Calculated properties

* tetragonal CaTiO3 (space group I4/mcm), +0.8% uniaxial strain along [100]: LDA calculated smallest direct gap 2.238 eV; vs measured: unstrained CaTiO3 (orthorhombic perovskite, Pnma): smallest direct gap 3.5 eV (Gamma-Gamma, approximate)
* MgBe3Se4 (space group P-43m, No. 215): PBEsol+D3(BJ) calculated smallest direct gap 2.611 eV
* YAgSe2 (space group C2/m, No. 12), (100)-plane biaxial strain: -3%: HSE06 calculated smallest direct gap 2.344 eV
* triclinic magnesium pyrovanadate, (001)-plane biaxial strain: +3%: M06-SX calculated smallest direct gap 5.054 eV